{"compound": "SiO2 cancrinite framework at a temperature of 365 K and a pressure of 3 bar", "system": "20% Xe/Kr feed, P_des = 0.02 bar", "method": "The DFT code (rVV10)", "working capacity [mmol/g]": 0.566}